HSE gives a Si vacancy near the interface of SiO2 on the polar faces of 4H-SiC (3.2 Å into the 4H-SiC from interface 1, the Si face, (0001), of 4H-SiC against SiO2) (remark: one site in one model; this method missed its lab check) an Et − Ev (-1/-2), 4H-SiC of 2.12 eV and an Et − Ev (-2/-3), 4H-SiC of 2.75 eV.